DFT results

Formula; Case; Functional; Remark; Binding energy to a neighbouring Hf vacancy (positive if they attract) [eV]; Barrier to hop into a neighbouring Hf vacancy [eV]; Activation energy of the vacancy hop relative to Hf's own (barrier difference less binding) [eV]
Mg on Hf's site in amorphous Hf41Si11N48; mean over sites; r2SCAN meta-GGA; "not checked against measurements; a learned potential made the glass; sites were chosen for an easy hop of the host's atom"; -0.37; 0.50; -1.13